First-principles data

| crystal | system | method | remark | doublet-state electronic energy with respect to the quartet state [eV] |
|---|---|---|---|---|
| gaseous Cr(CO)4(N2)⁺ | quartet, cation of: tetracarbonyl(dinitrogen)chromium | r²SCAN-D4//ωB97X-D3(BJ) | a ground state's spin is unsure | -0.06 |
| gaseous NiCl2(tmeda)⁺ | quartet, cation of: dichloro(tetramethylethylenediamine)nickel | PBE0-D3(BJ)//ωB97X-D3(BJ) | a ground state's spin is unsure | 0.20 |